Calculated properties

CaCu3Si4O12 [Im-3] by r2SCAN+rVV10 → formation enthalpy -2.3 eV atom⁻¹
Ti4AlGeN2 [P-6m2] by r²SCAN → formation enthalpy -1.3 eV atom⁻¹